Compound & Symmetry & System & Method & Remark & Result \\
\hline
rhombohedral BiAlF$_{6}$ & R$\bar{3}$, #148 & at 4 GPa & r2SCAN & - & volume 12 Å³ per atom \\
tetragonal ordered CaS$_{0.75}$Se$_{0.25}$ & P4/mmm, #123 & at 1.5 GPa & r2SCAN & - & lowest optical phonon at the zone centre (negative if imaginary) 76.95 cm⁻¹; mean electronic relative permittivity 4.763; long-wavelength refractive index (mean over directions) 2.183; birefringence (extraordinary less ordinary index) -0.003 \\
orthorhombic NaLi$_{2}$Se$_{9}$ & Imm2, #44 & - & rev-vdW-DF2 & doubtful: it includes the strain energy of another functional's geometry & formation energy -0.4 eV per atom \\
orthorhombic Sr$_{2}$HgF$_{6}$ & Immm, #71 & - & r2SCAN & - & volume 16 Å³ per atom \\
Ga2Al2BP5 & R3m & - & GFN1-xTB (tight binding) & - & lowest optical phonon at the zone centre (negative if imaginary) 59.84 cm⁻¹ \\
tetragonal CaCd$_{2}$Ag$_{2}$ & I4/mmm, #139 & - & PET-OMat-S (machine-learned potential) & - & volume 24 Å³ per atom \\
tetragonal BaAg$_{2}$Br$_{8}$ & I422, #97 & - & PBEsol & - & lowest optical phonon at the zone centre (negative if imaginary) 33.80 cm⁻¹ \\
rhombohedral NiSnF$_{6}$ & R$\bar{3}$, #148 & -3% uniaxial strain along [0001], other dimensions held & r2SCAN & - & calculated band gap 3.1 eV \\